Simulation summary

* CaAl2TiO6 (space group R-3): DFT-PBEsol elastic constant C33 185.5 GPa, elastic constant C44 37.06 GPa, Poisson's ratio (Hill average) 0.267, longitudinal speed of sound in a polycrystal 8.112 km/s, transverse speed of sound in a polycrystal 4.574 km/s, elastic Debye temperature 667.6 K
* Ti2V (space group P-3m1): DFT-HSE06 (remark: doubtful: it includes the strain energy of another functional's geometry) energy of formation 0.2 eV per atom
* Ta4WRu3 (space group I4/mmm): DFT-PBEsol resistivity at 300 K 67 μΩ cm
* CuAuSn (space group I4/mmm), +1.5% equibiaxial strain in (001): PET-OMAD-S (machine-learned potential) (remark: without LO-TO splitting) top optical phonon 179 cm⁻¹
* Be4Br6ICl (space group P1): HSE06+D3 density 3.179 g/cm³, mean distance to the nearest neighbour 2.160 Å, lattice constant a 6.791 Å, lattice constant b 6.829 Å, lattice constant c 8.036 Å, mean distance from I to its 2 nearest neighbours 2.402 Å
* PbCdSn2Sb4 (space group I-4): DFT-HSE06 volume 38 Å³ per atom
* InAlN2 (space group Pmc21), -1.6% equibiaxial strain in (010): WC computed band gap 1.5 eV [measured: Al0.5In0.5N (alloy, wurtzite, P63mc): optical gap 2.56 eV (film, sputtered on sapphire, degenerate n-type 10^20-10^21 cm-3, Burstein-Moss shifted)]
* Ca2AgY (space group P4mm), in the Ca2MgY lattice: DFT-r2SCAN density of states within about 0.2 eV of the Fermi level 1.058 states/eV per atom, mean Fermi velocity 2.817 10⁵ m/s, Drude plasma energy (mean over directions) 3.236 eV, Drude plasma energy (in the basal plane) 2.965 eV, Drude plasma energy (along c) 3.721 eV, resistivity times mean free path, ρλ (mean over directions) 17.75 10⁻¹⁶ Ω m²